DFT results

Within HISS, In replacing Hf near the interface of an amorphous HfO2 layer on amorphous InGa3Zn2O8 (0.4 Å into amorphous HfO2 from interface 1, site bonded to 6 O, EF at the VBM of amorphous InGa3Zn2O8, vs tetragonal In and hcp Hf) (remark: one site in one model; a hybrid's energy for a metal is a doubtful reference; not checked against measurements) is found to have an E_form(q = 0) of 7.93 eV and an E_form(q = -1) of 9.81 eV.
adsorbed IrF2 on Ir(100) was studied in r²SCAN+rVV10//rev-vdW-DF2 (remark: the same calculation in rev-vdW-DF2 missed its lab check; some starts fell apart, so it may be short-lived), where its ΔEf (vs. Ir(s), HF(g), H2(g)) equals 0.41 eV.
V_As close to the interface of Al2O3 and As-terminated GaAs(001) (9.4 Å into the GaAs from interface 1, the upper As-terminated (001) face of GaAs against Al2O3, at a site bonded to 4 Ga, Fermi level at the VBM of GaAs, against grey As) was studied in HISS (remark: one site in one model; not checked against measurements), where its E_form(q = +3) equals 2.95 eV, its E_form(q = +2) equals 3.23 eV, its E_form(q = +1) equals 3.21 eV, its E_form(q = 0) equals 4.21 eV and its E_form(q = -1) equals 5.13 eV.
Within optB88-vdW//rev-vdW-DF2, adsorbed SiHI2 on CoSi(100) (mixed Co/Si termination, I precoverage 5.1 nm⁻²) (surface cell area 1.17 nm²) (remark: the same calculation in rev-vdW-DF2 missed its lab check on clean surfaces; the layer rearranges into a higher form than its reference, and a lower one may exist; the search may have missed a lower arrangement of the layer) is found to have an energy of formation from HI(g), SiH4(g) and H2(g) of -1.42 eV and a shift in adsorption energy vs. the clean surface (positive if weaker) of 2.24 eV.
Si on C's site near the interface of SiO2 on 4H-SiC(1-100) (1.0 Å into the 4H-SiC from interface 2, at a site bonded to 4 Si, Fermi level at the VBM of 4H-SiC, against Si and graphite) was studied in HISS (remark: one site in one model; not checked against measurements), where its E_form(q = +1) equals 3.43 eV and its E_form(q = 0) equals 4.05 eV.
Within optB88-vdW//rev-vdW-DF2, atomic H adsorbed on Ru/Si-terminated CsCl-type RuSi(110) precovered with 10.3 Si per nm² (surface cell area 0.97 nm²) (remark: the same calculation in rev-vdW-DF2 missed its lab check on clean surfaces) is found to have a formation energy with H2(g) as the reference state of -0.32 eV and a shift in adsorption energy vs. the clean surface (positive if weaker) of -0.13 eV.
Within r2SCAN meta-GGA, substitutional Cl on the O site in amorphous Ga-Zn-O (Ga:Zn = 5:1) (site: O, original coordination: 3 Ga (1.86, 1.86, 1.95 Å), Fermi level: CBM, reference states: ½Cl2 and ½O2) (remark: a learned potential made the glass; not checked against measurements; one site in one model; the ion has left its site, so it's more like an interstitial near a neutral vacancy) is found to have an E_form, charge state -1 of 2.04 eV.
CCCHCC adsorbed on Al/Co-terminated CoAl(110) precovered with 5.5 AlCl per nm² (0.91 nm² cell) was studied in RPBE//rev-vdW-DF2 (remark: the same calculation in rev-vdW-DF2 missed its lab check on clean surfaces), where its formation energy (reference species: CH4(g), H2(g)) equals 9.55 eV and its shift in adsorption energy vs. the clean surface (positive if weaker) equals 1.09 eV.
CH2 on CO/Mo(110) at a precoverage of 12.5 CO/nm² (surface cell area 1.12 nm²) was studied in r²SCAN+rVV10//rev-vdW-DF2 (remark: the same calculation in rev-vdW-DF2 missed its lab check on clean surfaces), where its formation energy (reference species: CH4(g), H2(g)) equals 0.73 eV and its shift in adsorption energy vs. the clean surface (positive if weaker) equals 0.54 eV.
Within r²SCAN+rVV10//rev-vdW-DF2, adsorbed Al(CH3)2 on Al3Sc(111) (mixed Al/Sc termination, Cl precoverage 8.6 nm⁻²) (surface cell area 1.16 nm²) (remark: the same calculation in rev-vdW-DF2 missed its lab check on clean surfaces; the layer rearranges into a higher form than its reference, and a lower one may exist) is found to have a ΔEf (vs. Al(s), CH4(g), H2(g)) of 0.60 eV.
CH2CHCHCH* on Al-terminated Ni2Al3(10-11) was studied in RPBE//rev-vdW-DF2 (remark: the same calculation in rev-vdW-DF2 missed its lab check), where its formation energy (reference species: CH4(g), H2(g)) equals 4.27 eV.
Within HISS, oxygen vacancy (V_O) close to the interface between amorphous La2O3 and amorphous SiO2 (4.1 Å from interface 1 on the amorphous La2O3 side, bonded to 4 La atoms, EF at the valence-band top of amorphous La2O3, relative to molecular O2) (remark: one site in one model; not converged with the cell's size; not checked against measurements) is found to have an E_form(q = 0) of 6.31 eV.